## BaRh2In, (10-10) film, about 12 Å thick (on the ordered crystal's own axes)
LDA results
work function: 2.79 eV

## Hg₂SeTe (Pmn2₁, #31), (110) facet, 12.0 Å thin film
LAK results
ionization potential: 5.56 eV

## FeCo₆Pd (P3m1, #156)
HSE06 results
computed band gap: 0.00 eV

## W₂Mo₃S₆Se₄ (Cm, #8), isolated sheet, 1 ML
r2SCAN+D3(BJ) results
electron effective mass: 0.45 m_e